1. Al2ZrGe (I4/mmm): PET-OMAD-S (machine-learned potential) ΔH_f -0.5 eV/atom
2. InAu2Pd (F-43m): PET-OMAD-S (machine-learned potential) ΔH_f -0.3 eV/atom